Computed values

With ωB97X-D3(BJ), we obtain for gaseous YI3⁻ (doublet, anion of: yttrium triiodide) an Y–I distance (center to ligand) of 2.845 Å and an I–Y–I interatomic angle of 120 degrees.